r²SCAN gives the point defect Mn_i in ordered Ga0.25Al0.75P (space group P-43m, no. 215) (ordered alloy) (remark: a lower state may be missing) a no. of unpaired electrons for defect charge +2 of 5, a no. of unpaired electrons for defect charge +1 of 4, a no. of unpaired electrons for defect charge 0 of 3, a local magnetic moment on the Mn atom in charge state +2, within its PAW sphere of 3.97 μ_B, a local magnetic moment on the Mn atom in charge state +1, within its PAW sphere of 3.56 μ_B and a local magnetic moment on the Mn atom in charge state 0, within its PAW sphere of 3.18 μ_B.